First-principles data

Formula, Space group, Method, Result
scandium ruthenium arsenide (Sc6Ru5As), Immm, r2SCAN meta-GGA, mean Bader atomic volume of scandium 10.1 Å3; mean Bader atomic volume of ruthenium 23.0 Å3; mean Bader atomic volume of arsenic 23.8 Å3
Na-Mg-Zn-Bi compound Na2MgZnBi2, Ibam, r2SCAN+rVV10, mean Bader atomic volume of sodium 10.9 Å3; mean Bader atomic volume of magnesium 7.7 Å3; mean Bader atomic volume of zinc 19.7 Å3; mean Bader atomic volume of bismuth 55.8 Å3
potassium yttrium neptunium selenide (K4YNp3Se8), R-3m, r2SCAN+rVV10, mean Bader atomic volume of potassium 21.4 Å3; mean Bader atomic volume of yttrium 15.6 Å3; mean Bader atomic volume of neptunium 22.3 Å3; mean Bader atomic volume of selenium 38.8 Å3
BaCuAg, P-6m2, r2SCAN meta-GGA, mean Bader atomic volume of barium 28.6 Å3; mean Bader atomic volume of copper 24.0 Å3; mean Bader atomic volume of silver 29.2 Å3
BiAsN, C2/m, r2SCAN+rVV10, mean Bader atomic volume of bismuth 28.7 Å3; mean Bader atomic volume of arsenic 32.2 Å3; mean Bader atomic volume of nitrogen 19.2 Å3
Mn-Fe compound MnFe3, Pm-3n, r2SCAN meta-GGA, mean Bader atomic volume of manganese 11.9 Å3; mean Bader atomic volume of iron 12.3 Å3
Pb7Cl2F12, P-6, r2SCAN meta-GGA, mean Bader atomic volume of lead 20.3 Å3; mean Bader atomic volume of chlorine 27.8 Å3; mean Bader atomic volume of fluorine 13.7 Å3
CaYAgS3, Cmcm, r2SCAN meta-GGA, mean Bader atomic volume of silver 18.7 Å3; mean Bader atomic volume of calcium 14.2 Å3; mean Bader atomic volume of yttrium 14.4 Å3; mean Bader atomic volume of sulfur 28.2 Å3